Computed values

Compound	Symmetry	Case	Method	Remark	Result
In3Pt2	C2/m	-	MACE-MPA-0 (machine-learned potential)	-	largest normal-mode wavenumber at the simulation cell's Brillouin-zone center 173.6 cm^-1
Mg<sub>2</sub>BN<sub>2</sub>Cl	C2/c, monoclinic	-	WC	-	directionally averaged hole effective mass (harmonic mean) 1.835 mₑ
B<sub>4</sub>N<sub>2</sub>PAs	R3m, rhombohedral	-	HSE06	-	calculated smallest direct gap 1.616 eV
Ge4Se3S	Cm	-	r2SCAN	-	bulk modulus B 15 GPa
FeC<sub>2</sub>N<sub>2</sub>S<sub>2</sub>	P-1, triclinic	-	r²SCAN+rVV10	doubtful: the cell isn't fully relaxed	ΔE<sub>f</sub> 0.1 eV per atom
NaSrP	F-43m, cubic	-	TM	doubtful	directionally averaged hole effective mass (harmonic mean) 1.282 mₑ
ScCo<sub>2</sub>Si<sub>2</sub>	I4/mmm, tetragonal	-	PBEsol+DMFT	-	largest long-lived d-shell local moment in the paramagnetic state 0.102 μ_B; maximum instantaneous local moment of a d shell 1.351 μ_B; mass enhancement m*/m 1.200
Hg<sub>2</sub>Mg<sub>2</sub>Se<sub>3</sub>Te	P-4m2, tetragonal	-	PET-OMat-S (machine-learned potential)	-	Hill shear modulus 13.46 GPa; Hill Young's modulus E<sub>H</sub> 36.37 GPa; elastic stiffness c11 65.50 GPa; elastic stiffness c12 24.42 GPa; elastic stiffness c13 34.82 GPa; elastic stiffness c33 48.24 GPa
LuHAt<sub>2</sub>	P6<sub>3</sub>/mmc, hexagonal	under an applied pressure of 4 GPa	HSE06+BSE	-	refractive index n at 589 nm with electron-hole interaction 2.964
CdRh<sub>2</sub>Zn	Fm-3m, cubic	-	LDA	-	ΔE<sub>f</sub> -0.2 eV per atom
NaCuSe	Cmcm, orthorhombic	under an applied pressure of 8 GPa	r²SCAN+D3(BJ)-ATM	-	lowest zone-center optical phonon frequency (negative if imaginary) 47.06 cm^-1; relative permittivity ε<sub>r</sub> (electronic contribution, averaged over directions) 7.012; long-wavelength index of refraction (isotropic average) 2.648
In<sub>5</sub>Sn	Cmmm, orthorhombic	-	HSE06	without LO-TO splitting	top zone-centre optical mode 107 cm^-1